Calculated properties

monoclinic Co1 Ru5 Sn6 [C2/m] by TM (remark: doubtful) => total magnetic moment per atom 0.29 Bohr magnetons per atom
tetragonal ordered Ba0.5Sr0.5FeO3 [P4/mmm] by HSE12s => total magnetic moment per atom 0.80 Bohr magnetons per atom